DFT results

According to WC, the Ta_Y defect in yttrium gold oxide (YAuO) (space group P4/nmm, no. 129) (1/8 substitution) (remark: doubtful: it includes the strain energy of another functional's geometry) has a substitution energy E_sub of 2.89 eV.
According to r²SCAN, the Sc_Y^{0} defect (site 1 of 2) in yttrium scandium indium nitride (Y3Sc2InN6) (space group P-3m1, no. 164) (36-atom host supercell, chemical potentials taken from the elemental phases) has an E_form of -0.29 eV.
According to GGA-PBEsol, the Vac_Mg^{0} defect (site 2 of 4) in Mg3Pd intermetallic (space group P63cm, no. 185) (24-atom host supercell, Pd-rich regime) has an E_form of 0.47 eV.
According to MACE-MPA-0 (machine-learned potential), strontium rhodium silver nitride (Sr2RhAgN) (space group P4/mmm, no. 123) has a C44 of 19.99 GPa, a ν (Hill average) of 0.277, a longitudinal sound velocity vl (polycrystalline) of 3.801 km/s, an isotropic aggregate VS of 2.112 km/s and a Debye temperature from elastic constants of 246.0 K.
At the r²SCAN level, the (0001) surface plane of VCo3 intermetallic (space group P63/mmc, no. 194) (6.0 Å thin film) (remark: doubtful) shows a workfunction of 4.96 eV.
At the HSE level, the Ru_Al defect in aluminum germanide (Al6Ge5) (space group R-3c, no. 167) (1/24 substitution) (remark: doubtful: it includes the strain energy of another functional's geometry) shows a substitution energy E_sub of 1.16 eV.
At the r2SCAN+D3(BJ) level, a sheet of Nb2W2O11 (space group R-3m) (1 layer) shows an enthalpy of formation of -2.46 eV per atom.
According to EV93, the (110) surface plane of PtAgCu2 intermetallic (space group P4/mmm, no. 123) (3.9 Å thin film) (remark: doubtful) has an electronic density of states near the Fermi level (within about 0.2 eV) of 0.423 states/eV per atom.
At the PET-OMat-S (machine-learned potential) level, strontium gold copper germanide (SrAuCuGe2) (space group I-4m2, no. 119) shows a C44 of 17.06 GPa, a ν (Hill average) of 0.343, a longitudinal sound velocity vl (polycrystalline) of 3.467 km/s, an isotropic aggregate VS of 1.697 km/s and a Debye temperature from elastic constants of 207.1 K.
At the r²SCAN level, the Vac_Ca^{0} defect in ordered Cs0.5Rb0.5CaBi (space group P4mm, no. 99) (24-site supercell) shows a mean radial displacement of the defect's first coordination shell (positive outward) of 0.088 Å and a maximum host-atom displacement of 0.178 Å.
According to r²SCAN, Fe5B2 (space group Cmmm) has a length of lattice vector a of 2.899 Å, a lattice parameter b of 16.40 Å, a lattice constant c of 2.864 Å, a density of 7.341 g cm⁻³, an avg. NN distance rNN of 2.093 Å and a minimum interatomic distance of 1.760 Å.
At the r²SCAN level, yttrium rhodium germanide (YRhGe) (space group Pnma, no. 62) shows an electronic density of states near the Fermi level (within about 0.4 eV) of 0.476 states/eV per atom.